Calculated properties

At the GGA-PBEsol level, Re4Ta5V(112) (space group #123) shows a work function of 4.14 eV.